DFT results

formula; space group; case; method; remark; Sharvin conductance [G₀]; ballistic conductance per unit area [×10¹⁵ S/m²]; ratio of ballistic conductance per cross-sectional area to that of the bulk; electrical conductivity normalized to the bulk value for the same constant relaxation time
Pd2Al3; P-3m1; free-standing 0.82 nm diameter [0001] nanowire, 17 atoms per repeat, as Al10Pd7, 300 K, current along the wire; PBEsol + non-self-consistent spin-orbit coupling on rescaled r2SCAN geometries; not checked against measurements; 4.16; 0.618; 1.38; 0.930